Q: What does HSE06+D3(BJ) give for monoclinic ordered HgTeSe₁.₅S₀.₅ [Cm] (-1.5% equibiaxial strain in (001))?
A: The calculated minimum direct band gap is 1.067 eV, the E(ε) − E(0) is 4.629 meV atom⁻¹ and the direction-averaged in-plane stress σip (positive for tension) is -2.033 GPa.

Task: estimate the HSE12s result for Li5CuO4 [C2/m].
Answer: calculated minimum direct band gap 3.566 eV